C (space group Fd-3m), Li on C's site, charge 0, spin 3/2, about C3v symmetry, nucleus: Li with 4 C at 1.74 to 1.78 Å, part of the defect, 1.74 Å from the atom with the most spin by HSE06 -> d contribution to the site's PAW-sphere spin magnetisation 0.002 electrons